* Ba2Pt5Si4 [C2/m, monoclinic]: r2SCAN electrons per atom (filled shells, Ba 5p) 6.0, band centre from the Fermi level (filled shells, Ba 5p) -13.73 eV, electrons per atom (filled shells, Pt 5d) 9.1, band centre from the Fermi level (filled shells, Pt 5d) -3.70 eV, electrons per atom (filled shells, Si 3p) 3.0, band centre from the Fermi level (filled shells, Si 3p) -3.99 eV
* C14H14CuN4O8 [P-1, triclinic]: r2SCAN+rVV10 electrons per atom (filled shells, N 2p) 3.0, band centre from the valence band top (filled shells, N 2p) -6.77 eV, electrons per atom (filled shells, H 1s) 0.6, band centre from the valence band top (filled shells, H 1s) -6.74 eV
* Mg4PdCu2 [R-3m, rhombohedral]: r2SCAN electrons per atom (filled shells, Pd 4d) 9.7, band centre from the Fermi level (filled shells, Pd 4d) -3.32 eV, electrons per atom (filled shells, Cu 3d) 9.9, band centre from the Fermi level (filled shells, Cu 3d) -3.10 eV
* BaAg2InGa [Imm2, orthorhombic]: r2SCAN electrons per atom (filled shells, Ba 5p) 6.0, band centre from the Fermi level (filled shells, Ba 5p) -13.78 eV, electrons per atom (filled shells, Ag 4d) 9.8, band centre from the Fermi level (filled shells, Ag 4d) -4.90 eV, electrons per atom (filled shells, In 5s) 1.3, band centre from the Fermi level (filled shells, In 5s) -5.48 eV